Simulation summary

Q: What does r2SCAN meta-GGA give for the PdIrLa2(110) surface (P4/mmm) (thickness t = 5.0 Å)?
A: The ⟨d_NN⟩ is 2.815 Å, the slab thickness between the outermost nuclei is 2.694 Å and the shortest interatomic distance d_min is 2.790 Å.

Task: estimate the r2SCAN meta-GGA result for the Ni5Mn(100) surface (Cmmm) (thickness t = 3.5 Å).
Answer: ⟨d_NN⟩ 2.378 Å, slab thickness between the outermost nuclei 2.803 Å and shortest interatomic distance d_min 2.332 Å

Task: estimate the DFT (PBEsol) result for a thin (110)-oriented layer of Ru2TiGe (~8 Å thick, outermost Ge replaced by Pb).
Answer: ⟨d_NN⟩ 2.556 Å, separation of the outermost nuclei along the surface normal 7.681 Å and distance from a substituted site to the nearest host atom in the film 2.727 Å

Task: estimate the r2SCAN meta-GGA result for the RuAsSe(110) surface (P2_1/c) (thickness t = 8.2 Å).
Answer: ⟨d_NN⟩ 2.381 Å, slab thickness between the outermost nuclei 8.108 Å and shortest interatomic distance d_min 2.309 Å

Task: estimate the HSE06 hybrid DFT result for the (110) surface of Al2CS (I-42d) (10.6 Å film).
Answer: ⟨d_NN⟩ 2.003 Å, slab thickness between the outermost nuclei 9.172 Å and shortest interatomic distance d_min 1.832 Å

Q: What does r2SCAN meta-GGA give for the VInSe2(11-20) surface (P-6m2) (thickness t = 9.8 Å)?
A: The ⟨d_NN⟩ is 2.559 Å, the slab thickness between the outermost nuclei is 8.805 Å and the shortest interatomic distance d_min is 2.338 Å.

Q: What does DFT (PBEsol) give for a thin (110)-oriented layer of RuWTa4 (~9 Å thick, outermost Ru replaced by Os)?
A: The ⟨d_NN⟩ is 2.678 Å, the separation of the outermost nuclei along the surface normal is 6.725 Å and the distance from a substituted site to the nearest host atom in the film is 2.569 Å.

Q: What does DFT (PBEsol) give for a thin (100)-oriented layer of Zn2SrAs2 (approximately 8 Å thick, indexed in the ordered unit cell, with Bi on the outermost As sites)?
A: The ⟨d_NN⟩ is 2.675 Å, the separation of the outermost nuclei along the surface normal is 7.419 Å and the distance from a substituted site to the nearest host atom in the film is 2.662 Å.

Q: What does r2SCAN meta-GGA give for the (001) surface of WIr2Al8 (Immm) (11.0 Å film)?
A: The ⟨d_NN⟩ is 2.545 Å, the slab thickness between the outermost nuclei is 9.529 Å and the shortest interatomic distance d_min is 2.440 Å.

Q: What does r2SCAN meta-GGA give for the InCuAu3(001) surface (Pmmn) (thickness t = 15.6 Å)?
A: The ⟨d_NN⟩ is 2.687 Å, the slab thickness between the outermost nuclei is 14.72 Å and the shortest interatomic distance d_min is 2.595 Å.

Task: estimate the r2SCAN+D3(BJ) result for a sheet of BiBr3 (P21/c) (2 layers).
Answer: ⟨d_NN⟩ 2.877 Å, separation of the outermost nuclei along the surface normal 9.808 Å and mean interlayer distance 6.465 Å

Q: What does r2SCAN meta-GGA give for the Ni2CeAs2(100) surface (P4/nmm) (thickness t = 8.3 Å)?
A: The ⟨d_NN⟩ is 2.433 Å, the slab thickness between the outermost nuclei is 6.970 Å and the shortest interatomic distance d_min is 2.308 Å.

Q: What does r2SCAN meta-GGA give for the Sc2Se(100) surface (Pnma) (thickness t = 10.8 Å)?
A: The ⟨d_NN⟩ is 2.718 Å, the slab thickness between the outermost nuclei is 9.863 Å and the shortest interatomic distance d_min is 2.670 Å.

Task: estimate the r2SCAN meta-GGA result for the Al3Au2Ba(110) surface (C2/m) (thickness t = 8.4 Å).
Answer: ⟨d_NN⟩ 2.667 Å, slab thickness between the outermost nuclei 7.598 Å and shortest interatomic distance d_min 2.470 Å

Task: estimate the DFT (PBEsol) result for the Al2FeMn(100) surface (I-4m2) (thickness t = 7.2 Å).
Answer: ⟨d_NN⟩ 2.522 Å, slab thickness between the outermost nuclei 5.502 Å and shortest interatomic distance d_min 2.449 Å

Q: What does DFT (PBEsol) give for a thin (010)-oriented layer of Sn5In (approximately 14 Å in thickness, {110}-oriented in the parent tetragonal frame, lead in place of the outermost tin)?
A: The ⟨d_NN⟩ is 3.192 Å, the separation of the outermost nuclei along the surface normal is 12.13 Å and the distance from a substituted site to the nearest host atom in the film is 3.172 Å.